amorphous LaAlO3, Zn on Al's site, mean over sites, Fermi level at the valence band's top, against hcp Zn and fcc Al | r²SCAN (remark: the same calculation in HSE06 failed its lab check; a learned potential made the glass) | formation energy (charge 0): 6.00 eV | formation energy (charge -1): 6.35 eV